Calculated properties

r2SCAN meta-GGA gives K2NaFeH6 (C2/c, #15) a formation energy per atom of -0.21 eV/atom.
r2SCAN meta-GGA predicts that CaPtGe2 (Immm, #71) has a formation energy per atom of -0.79 eV/atom.
r2SCAN meta-GGA gives Co2Rh9Pt (P4/mmm, #123) a formation energy per atom of 0.01 eV/atom.
r2SCAN+rVV10 gives K2SmHoTe4 (P2/m) a formation energy per atom of -1.66 eV/atom.
r2SCAN meta-GGA gives ScPd14Te (P4/mmm, #123) a formation energy per atom of -0.28 eV/atom.
r2SCAN meta-GGA predicts that BaCa3Al8 (R3m) has a formation energy per atom of -0.30 eV/atom.
r2SCAN meta-GGA gives Pt5B2 (C2/c, #15) a formation energy per atom of -0.22 eV/atom.
r2SCAN meta-GGA predicts that Rb2IrAgH6 (P-3m1) has a formation energy per atom of -0.34 eV/atom.
r2SCAN meta-GGA predicts that Ca2Al2Hf2O9 (Pbcn, #60) has a formation energy per atom of -3.55 eV/atom.
r2SCAN meta-GGA gives K2TlNpO5 (Immm) a formation energy per atom of -2.19 eV/atom.
r2SCAN meta-GGA gives Ti4FeIr3 (I4/mmm) a formation energy per atom of -0.79 eV/atom.
r2SCAN meta-GGA predicts that Cs3Au2 (Pnma) has a formation energy per atom of -0.27 eV/atom.